Simulation summary

Task: estimate the r2SCAN on HSE06 geometries result for Ga on Al's site next to interstitial Cu in α-Al2O3 in R-3c (charge +2, spin 1/2, about C1 symmetry, nucleus: O with 4 Al at 1.89 to 2.10 Å and 1 Cu at 2.00 Å, 2.0 Å from the atom with the most spin) (remark: in a test radical the isotropic part was over 25% off the all-electron value).
Answer: a$_{iso}$(¹⁷O) -17.6 MHz and ¹⁷O dipolar hyperfine coupling T (A∥ = a$_{iso}$ + 2T) -9.28 MHz

Q: What does PBEsol on HSE06 geometries give for Ca$_\text{Hf}$-Nb$_\text{Hf}$ in baddeleyite-type hafnia (charge 0, spin 1/2, about C1 symmetry, nucleus: O with 2 Hf at 2.09 to 2.21 Å and 1 Ca at 2.27 Å, with the most spin) (remark: this charge is never the stable one)?
A: The a$_{iso}$(¹⁷O) is -19.9 MHz, the ¹⁷O dipolar hyperfine coupling T (A∥ = a$_{iso}$ + 2T) is -79.6 MHz, the ¹⁷O NQCC is -9.08 MHz and the spin density integrated over the atom's Voronoi cell is 0.549 electrons.

Q: What does r2SCAN on HSE06 geometries give for Sc$_\text{Zr}$-Ta$_\text{Zr}$ in baddeleyite (zirconium dioxide) (charge -1, spin 1/2, about C1 symmetry, nucleus: O with 1 Ta at 2.17 Å and 3 Zr at 2.17 to 2.28 Å, 2.17 Å from the atom with the most spin) (remark: in a test radical the isotropic part was over 25% off the all-electron value)?
A: The a$_{iso}$(¹⁷O) is -1.54 MHz and the ¹⁷O dipolar hyperfine coupling T (A∥ = a$_{iso}$ + 2T) is -3.14 MHz.